With rVV10, we obtain for TiSnTe4 (space group P3m1, #156) (on the lattice of ZrSnTe4) (remark: without LO-TO splitting) a top zone-centre optical mode of 199 cm⁻¹.

Calculations on MgScTa (space group P3m1) with DFT (PBEsol) yield an orientation-averaged ρλ product of 22.25 10⁻¹⁶ Ω m², a basal-plane ρλ of 16.35 10⁻¹⁶ Ω m², a ρ_0λ along c of 80.07 10⁻¹⁶ Ω m², a Poisson's ratio (Voigt–Reuss–Hill average) of 0.297, a polycrystalline longitudinal elastic wave velocity v_l of 4.454 km s⁻¹ and a shear sound speed (polycrystalline) of 2.392 km s⁻¹.

With DFT (LDA), we obtain for monoclinic InSe (space group C2/m) (remark: doubtful: it includes the strain energy of another functional's geometry) an energy difference ΔE with respect to the R3m phase of 11.14 meV/atom.

With hybrid DFT (HSE06), we obtain for ZrNiCuAl (space group F-43m, #216) a DOS within ~0.2 eV of E_F of 0.285 states/eV per atom and a ⟨v_F⟩ of 5.098 10⁵ m/s.

With RS-DDH, we obtain for Rb2AuInBr4 (space group P2/m) a computed E_gap of 4.41 eV.

With HISS+SOC, we obtain for CaLaZnNbO6 (space group P1, #1) a computed E_gap of 5.77 eV.

With DFT (r2SCAN), we obtain for Pb5HgTe6 (space group C2/m, #12) an average volume per atom of 33.8 Å³ per atom.

With Stillinger-Weber (force field), we obtain for Cd5S3Se2 (space group I-4m2) (-2% uniaxial strain along [001]) an average volume per atom of 25.7 Å³ per atom.